Simulation summary

- In4Ga4SSe7 (P3m1), +0.75% biaxial strain in the (0001) plane: PBE+D3(BJ) hole effective mass (harmonic mean over directions) 0.171 m_e, E_strained − E_unstrained 0.702 meV atom⁻¹, average in-plane stress (tensile positive) 0.672 GPa
- Mg2Cd3Zn3O8 (#156), uniaxial strain ε = +1.2% along [0001]: LDA hole effective mass (harmonic mean over directions) 0.657 m_e, E_strained − E_unstrained 0.651 meV atom⁻¹, tension-positive uniaxial stress 1.363 GPa
- CdMg4O5 (#119), (001)-plane biaxial strain: +1.6%: PBEsol (remark: doubtful) hole effective mass (harmonic mean over directions) 1.451 m_e
- Rb3NaMg4F12 (Im-3m), +2.25% biaxial strain in the (111) plane, other dimensions held: PBE (remark: doubtful) hole effective mass (harmonic mean over directions) 2.824 m_e
- NaLi2Bi3S6 (#12), (010)-plane biaxial strain: +1.5%: PBE (remark: doubtful) hole effective mass (harmonic mean over directions) 1.056 m_e
- MgGe2HfO5 (P3m1): r²SCAN+rVV10 hole effective mass (harmonic mean over directions) 4.286 m_e
- Mg2GeSiO6 (#9), applied [100]–[010] shear of +1.5%: PBEsol hole effective mass (harmonic mean over directions) 3.706 m_e, E_strained − E_unstrained 0.453 meV atom⁻¹, shearing stress (τ) 0.843 GPa
- Ba2ScNbO6 (P4/mmm): GLLB-SC (remark: doubtful) hole effective mass (harmonic mean over directions) 1.933 m_e
- CsKH6SnO6 (#146), (0001)-plane biaxial strain: +2%: r2SCAN (remark: doubtful) hole effective mass (harmonic mean over directions) 3.783 m_e
- Cs3YBr6 (Fm-3m): PBEsol (remark: doubtful) hole effective mass (harmonic mean over directions) 2.438 m_e
- SnGeSi2O8 (#35): WC hole effective mass (harmonic mean over directions) 1.403 m_e
- PbHgS2 (#156): PBEsol hole effective mass (harmonic mean over directions) 0.658 m_e
- Y3InGa3AlN8 (Pm), +3% uniaxial strain along [001], other dimensions held: PBE hole effective mass (harmonic mean over directions) 2.446 m_e, E_strained − E_unstrained 7.978 meV atom⁻¹, tension-positive uniaxial stress 5.973 GPa
- Ba3P4 (#43), fixed Sr3P4 cell: TASK hole effective mass (harmonic mean over directions) 0.677 m_e
- Li3SbTe3S (#160): PBEsol (remark: doubtful: the gap is so narrow that the bands may be inverted) hole effective mass (harmonic mean over directions) 0.799 m_e
- Ti2GeSiO8 (#12): LAK hole effective mass (harmonic mean over directions) 1.791 m_e
- InGaS3 (#12), (001)-plane biaxial strain: +0.5%: rev-vdW-DF2 (remark: doubtful) hole effective mass (harmonic mean over directions) 1.120 m_e
- Ga2O3 (#60), (001)-plane biaxial strain: +2.4%: PBEsol (remark: doubtful) hole effective mass (harmonic mean over directions) 1.407 m_e
- ScBa2TaO6 (#25): PBE (remark: doubtful) hole effective mass (harmonic mean over directions) 1.726 m_e
- GaAl3O6 (#8): PBE hole effective mass (harmonic mean over directions) 0.742 m_e
- BeZn3Se4 (#160): r2SCAN hole effective mass (harmonic mean over directions) 0.331 m_e
- chalcopyrite ZnGeP2 (I-42d): r²SCAN+D3(BJ) hole effective mass (harmonic mean over directions) 0.233 m_e [expt.: hole mass = 0.5 m_e (chalcopyrite)]
- InB7N8 (#35): LDA (remark: doubtful) hole effective mass (harmonic mean over directions) 0.689 m_e
- In3GaP4 (#215), (111)-plane biaxial strain: -2.4%: PBE hole effective mass (harmonic mean over directions) 0.157 m_e, E_strained − E_unstrained 13.27 meV atom⁻¹, average in-plane stress (tensile positive) -3.631 GPa